Calculated properties

decomposition of SiH2Cl2* to SiHCl2* + H* over silicon-terminated NbSi2(10-12) with preadsorbed iodine (5.2 atoms/nm²), 1.53 nm² cell / r2SCAN+rVV10//rev-vdW-DF2 (remark: not checked against measurements; the surface itself rearranges) / ΔE_rxn (species adsorbed separately) -0.33 eV
amorphous La2Hf2O7 network, reaction Hf-O + HF → Hf-F + H-O of one molecule with one Hf-O bond, at one 2.03 Å bond picked for a low transition state, with the attacked Hf bonded to 6 O, and the leaving O to 1 Hf and 3 La at angles of 87°, 95° and 96° to the bond / rev-vdW-DF2 on r2SCAN+rVV10 geometries (remark: the same calculation in r2SCAN+rVV10 missed its lab check on reaction energies; a learned potential made the glass; other bonds change too; the search is unsure in glasses with a metal; the molecule falls apart with no barrier; the attacked bond doesn't fully break; the energy may include a settling of the glass) / ΔE_rxn (vs. free molecule + empty glass, negative = favourable) -1.21 eV